{"compound": "α-cristobalite SiO2(101) with 4.9 NH2 per nm²", "system": "C atom (in C9H24HfN3; bonded to 2 H, N and C; one of 3 alike) of the adsorbed product of the step N-H* + Hf(NEtMe)4 → N-Hf(NEtMe)3* + HNEtMe, coverage 0.61 per nm²", "method": "PBEsol ΔSCF on r2SCAN+rVV10 geometries", "remark": "not checked against measurements; one of several forms of this termination; the surface is metastable, as it has a lower form; the product may have lower forms", "core-level C 1s binding-energy shift (relative to C bonded to 2 H, N and C in gaseous Hf(NEtMe)4) [eV]": -0.99}